crystal & space group & system & method & theoretical band gap [eV] \\
\hline
Co2Pt2GaGe & P-6m2 & on the lattice of Co2Pt2SiGe & DFT (PBEsol) & 0.00 \\